Sc2SbSe [#166]
functional: EV93
D(E) averaged from about 0.2 eV below to about 0.2 eV above EF: 0.467 states/eV per atom
mean carrier speed at the Fermi energy: 4.975 10⁵ m/s

TiVAl2, (100)-oriented slab, approximately 8 Å in thickness, {110}-oriented with respect to the parent tetragonal axes
functional: LDA
D(E) averaged from about 0.2 eV below to about 0.2 eV above EF: 0.771 states/eV per atom

Rh3Cu7 [#12], (110) face, 14.1 Å slab
functional: HSE06
D(E) averaged from about 0.2 eV below to about 0.2 eV above EF: 0.462 states/eV per atom

Sc5HfZn6 [Cmmm], (010) surface, 7.0 Å film
functional: PBEsol
D(E) averaged from about 0.2 eV below to about 0.2 eV above EF: 1.043 states/eV per atom

LaScTiIr2 [I-4m2]
functional: OFR2
D(E) averaged from about 0.2 eV below to about 0.2 eV above EF: 0.967 states/eV per atom

Mg2La3Au3Sn [#38], (010) face, 6.5 Å slab
functional: PBEsol
D(E) averaged from about 0.2 eV below to about 0.2 eV above EF: 0.994 states/eV per atom

Hf6GaSb2 [#189], (10-10) face, 13.0 Å slab
functional: HSE06
D(E) averaged from about 0.2 eV below to about 0.2 eV above EF: 0.561 states/eV per atom

CrRh8, (100)-oriented slab, ~8 Å thick ({110} of the parent cubic lattice)
functional: HSE06
D(E) averaged from about 0.2 eV below to about 0.2 eV above EF: 0.879 states/eV per atom

Pt3CuAl2 [#123], (110) face, 4.0 Å slab
functional: PBEsol
remark: doubtful
D(E) averaged from about 0.2 eV below to about 0.2 eV above EF: 0.360 states/eV per atom

HfTe [P4/nmm]
functional: r2SCAN
D(E) averaged from about 0.2 eV below to about 0.2 eV above EF: 0.557 states/eV per atom
mean carrier speed at the Fermi energy: 3.513 10⁵ m/s

Rh3NiAl6 [P3m1], (11-20) surface, 8.2 Å film
functional: HSE06
remark: doubtful
D(E) averaged from about 0.2 eV below to about 0.2 eV above EF: 0.403 states/eV per atom

VWMo2Si8 [#35], (010) face, 11.7 Å slab
functional: MGGAC
D(E) averaged from about 0.2 eV below to about 0.2 eV above EF: 0.450 states/eV per atom

Ba2NiP [#160], (11-20) face, 8.2 Å slab
functional: HSE06
D(E) averaged from about 0.2 eV below to about 0.2 eV above EF: 0.308 states/eV per atom

Ta3Cr [#123]
functional: r2SCAN
D(E) averaged from about 0.2 eV below to about 0.2 eV above EF: 1.188 states/eV per atom
mean carrier speed at the Fermi energy: 4.336 10⁵ m/s

Sc2Zn2Sn, (100)-oriented slab, ~10 Å thick, indexed on the ordered crystal's axes
functional: PBEsol
D(E) averaged from about 0.2 eV below to about 0.2 eV above EF: 0.727 states/eV per atom

CaZnIn4, (110)-oriented slab, ~13 Å thick, indexed on the ordered crystal's axes, outermost Ca replaced by Li
functional: HSE06
D(E) averaged from about 0.2 eV below to about 0.2 eV above EF: 0.312 states/eV per atom

TaSnPtS6 [Cm]
functional: rVV10
D(E) averaged from about 0.2 eV below to about 0.2 eV above EF: 0.379 states/eV per atom

La2Ir2Cu [#71], (100) face, 6.4 Å slab
functional: r2SCAN
remark: doubtful
D(E) averaged from about 0.2 eV below to about 0.2 eV above EF: 0.675 states/eV per atom

Ag2Zn8Ga [C2/m], (100) surface, 20.1 Å film
functional: PBEsol
remark: doubtful
D(E) averaged from about 0.2 eV below to about 0.2 eV above EF: 0.281 states/eV per atom

HfPd2Au6 [#12]
functional: r2SCAN
D(E) averaged from about 0.2 eV below to about 0.2 eV above EF: 0.337 states/eV per atom

TaCoCuAl [#99], (110) face, 8.0 Å slab
functional: r2SCAN
D(E) averaged from about 0.2 eV below to about 0.2 eV above EF: 0.667 states/eV per atom

BaVS3, (110)-oriented slab, approximately 11 Å thick, with Se on the outermost S sites
functional: SOGGA
D(E) averaged from about 0.2 eV below to about 0.2 eV above EF: 0.649 states/eV per atom
spin polarization near EF: 68.31 %
largest single-site spin moment (m_max): 0.696 Bohr magnetons

Sc4Zr5 [#139], (100) face, 9.5 Å slab
functional: WC
D(E) averaged from about 0.2 eV below to about 0.2 eV above EF: 1.533 states/eV per atom

MoNi3 [P63/mmc], (10-10) surface, 8.7 Å film
functional: HSE06
D(E) averaged from about 0.2 eV below to about 0.2 eV above EF: 0.439 states/eV per atom